With RPBE on r²SCAN geometries, we obtain for Ge dissolved in cubic CHf [Fm-3m] (element-rich limits at μi = μi(pure element) or where a vacancy formation energy reaches zero, other compounds neglected) (remark: the same calculation in r2SCAN missed its lab check) an equilibrium activation energy for diffusion by the Hf vacancy mechanism, relative to its most stable site (Hf-rich limit) of 13.68 eV, an equilibrium Ea for C-vacancy-assisted diffusion from the ground-state site, Hf-rich of 3.12 eV, an equilibrium Ea for Hf-vacancy-assisted diffusion from the ground-state site, C-rich of 10.32 eV and an equilibrium activation energy for diffusion by the C vacancy mechanism, relative to its most stable site (C-rich limit) of 4.24 eV.